the gas-phase ligand exchange InCl3 + Zn(C2H5)2 → In(C2H5)Cl2 + Zn(C2H5)Cl by ωB97X-D3(BJ) -> In-Cl distance (reacting bond in the first reactant) 2.28 Å, In-Cl Mayer bond order (reacting bond in the first reactant) 1.06, Hirshfeld charge on the In in the first reactant 0.67 e, Zn-C distance (reacting bond in the second reactant) 1.96 Å, Zn-C Mayer bond order (reacting bond in the second reactant) 0.97, Hirshfeld charge on the Zn in the second reactant 0.48 e
gaseous InCl3(NHMe2), name: trichloro(dimethylamine)indium by ωB97X-D3(BJ) -> In-Cl distance (center to ligand) 2.324 Å, In-N distance 2.247 Å, smallest Cl-In-Cl angle 117 degrees, largest Cl-In-Cl angle 118 degrees, smallest Cl-In-N angle 99 degrees, largest Cl-In-N angle 100 degrees
gaseous [InCl2(SH)]2 by PBE0-D3(BJ) -> In-Cl distance (centre to ligand) 2.314 Å, In-S distance (centre to ligand) 2.557 Å, intrinsic atomic orbital charge on the central In 0.84 e, Bader charge on the central In 1.54 e, distance between the two central atoms 3.498 Å
gaseous InCl2(NH2)⁻, doublet, anion of: amidodichloroindium by ωB97X-D3(BJ) -> In-Cl distance (center to ligand) 2.467 Å, In-N distance 2.107 Å, Cl-In-Cl angle 109 degrees, Cl-In-N angle 105 degrees
gaseous InCl3(NH2Me) by PBE0-D3(BJ) -> In-Cl distance (centre to ligand) 2.330 Å, In-N distance (centre to ligand) 2.272 Å, intrinsic atomic orbital charge on the central In 0.97 e, Bader charge on the central In 1.66 e
gaseous InCl2(OSiH3) by PBE0-D3(BJ) -> In-Cl distance (centre to ligand) 2.289 Å, In-O distance (centre to ligand) 1.952 Å, intrinsic atomic orbital charge on the central In 1.17 e, Bader charge on the central In 1.73 e
gaseous InCl(NEt2)⁻, singlet, anion of: chloro(diethylamido)indium by ωB97X-D3(BJ) -> In-Cl distance 2.569 Å, In-N distance 2.141 Å, Cl-In-N angle 94 degrees
gaseous InCl(OH)2, name: chlorodihydroxoindium by ωB97X-D3(BJ) -> In-Cl distance 2.312 Å, In-O distance (center to ligand) 1.959 Å, smallest Cl-In-O angle 119 degrees, largest Cl-In-O angle 120 degrees, O-In-O angle 121 degrees
gaseous InCl(OMe)⁺, singlet, cation of: chloro(methoxo)indium by ωB97X-D3(BJ) -> In-Cl distance 2.197 Å, In-O distance 1.881 Å, Cl-In-O angle 173 degrees
gaseous InCl2(NSi2H6)⁺, doublet, cation of: dichloro(disilylamido)indium by ωB97X-D3(BJ) (remark: the ion is at best metastable) -> In-Cl distance (center to ligand) 2.247 Å, In-N distance 2.161 Å, Cl-In-Cl angle 143 degrees, Cl-In-N angle 109 degrees
gas-phase InCl3···Al(CH3)3 adduct formed prior to ligand exchange to In(CH3)Cl2 and Al(CH3)2Cl, singlet by ωB97X-D3(BJ) -> In-Cl distance (bond that the reaction breaks) 2.31 Å, In-Cl Mayer bond order (bond that the reaction breaks) 1.00, Al-C distance (bond that the reaction breaks) 1.99 Å, Al-C Mayer bond order (bond that the reaction breaks) 0.91, In-C distance (bond that the reaction forms) 2.54 Å, In-C Mayer bond order (bond that the reaction forms) 0.40
gaseous InCl2(StBu)⁺, doublet, cation of: (tert-butanethiolato)dichloroindium by ωB97X-D3(BJ) -> In-Cl distance (center to ligand) 2.250 Å, In-S distance 2.513 Å, Cl-In-Cl angle 139 degrees, smallest Cl-In-S angle 110 degrees, largest Cl-In-S angle 111 degrees